At the r2SCAN level, Ti₃Nb₂Sb (P3̄) shows a calculated density of 6.94 g/cm3, an energy relative to competing phases of 12 meV/atom, a crystal binding energy relative to isolated atoms of 5.19 eV atom⁻¹ and a Fermi-level density of states of 0.96 per eV per atom.
At the r2SCAN level, Co9Pd (Amm2) shows a highest magnetic moment on any atom of 1.99 Bohr magnetons, a μ_0M of 1.73 T, an abs((N_↑ − N_↓)/(N_↑ + N_↓)) at E_F of 69 % and a ferromagnetic stabilization energy relative to the lowest competing magnetic order of 93 meV per magnetic atom.
At the optB86b-vdW level, SrBi₂O₄ (C2) shows a V/N of 18.6 A^3/atom.
According to r2SCAN, FeCuGa (P6₃/mmc) has a calculated density of 8.26 g/cm3, an energy relative to competing phases of 81 meV/atom, a crystal binding energy relative to isolated atoms of 3.84 eV atom⁻¹ and a Fermi-level density of states of 0.43 per eV per atom.
According to r2SCAN+rVV10, the (0001) surface of MoMnRu6 (P-6m2) has a surface energy γ of 2.86 J/m^2.
At the r2SCANh level, Ra3SrV2W2O12 (R-3) shows a ΔE_f of -2.82 eV atom⁻¹.
According to r2SCANh, Ca₃N₂ (Pn3̄m) has a magnetic moment of 0.00 Bohr magnetons per atom.
At the r2SCAN+rVV10 level, Zr(CO₃)₂ (P2₁/c) shows a calculated density of 3.20 g/cm3, an energy relative to competing phases of 23 meV/atom and a crystal binding energy relative to isolated atoms of 6.44 eV atom⁻¹.
According to r2SCAN+U, TaMoO₅ (C2/c) (remark: the magnetic order is undecided) has a magnetic moment of 0.14 Bohr magnetons per atom.
According to r2SCAN+rVV10, CoAlCrBSe6 (P-3) has a V/N of 20.2 A^3/atom.
According to r2SCAN+rVV10, TiTe₃ (P2₁/m) has a rigidity modulus of 17 GPa and a modulus of elasticity of 43 GPa.
According to r2SCAN, Nb₆Mn₆ZnGaSi₄ (C2/m) has a rigidity modulus of 118 GPa and a modulus of elasticity of 285 GPa.
At the r2SCAN level, Ag₅(BF₄)₂F₄ (P1̄) (remark: the magnetic order is undecided) shows a magnetic moment of 0.05 Bohr magnetons per atom.
According to G0W0 from r2SCAN, Mn₅NiSi₆ (P2₁) (start: r²SCAN) has a hot-electron lifetime at 2 eV (G0W0) of 5.0 fs, a G0W0 electron inelastic scattering length at 2 eV of 0.9 nm, a G0W0 quasiparticle lifetime of holes 2 eV below the Fermi level of 4.6 fs, a G0W0 hole inelastic mean free path at 2 eV of 0.4 nm, a G0W0 electron inelastic scattering length at 5 eV of 0.7 nm and a single-shot GW IMFP of majority-spin electrons divided by that of minority-spin electrons at 2 eV of 8.6.
At the r2SCAN+rVV10 level, Mg2HfAs (Pm) shows a calculated density of 5.90 g/cm3, an energy relative to competing phases of 101 meV/atom, a crystal binding energy relative to isolated atoms of 3.84 eV atom⁻¹ and a Fermi-level density of states of 0.35 per eV per atom.
At the r2SCAN level, KGaH₄ (Pnma) shows a calculated band gap E_g of 5.56 eV.